Calculated properties

regular Si-O bond near the interface of orthorhombic Hf0.5Zr0.5O2(100) on amorphous SiO2, 0.6 Å into the amorphous SiO2 from interface 1, total charge 0, reaction: among the atoms of Si-O + NH3, a step that breaks Hf-O, Hf-O and N-H and forms Hf-O and O-H
functional: HSE
remark: one path at one site in one model; not checked against measurements
E_IS − E(site⁰) − E(NH3, gas): -1.39 eV
energy of the final state with respect to the neutral site plus free NH3: 1.07 eV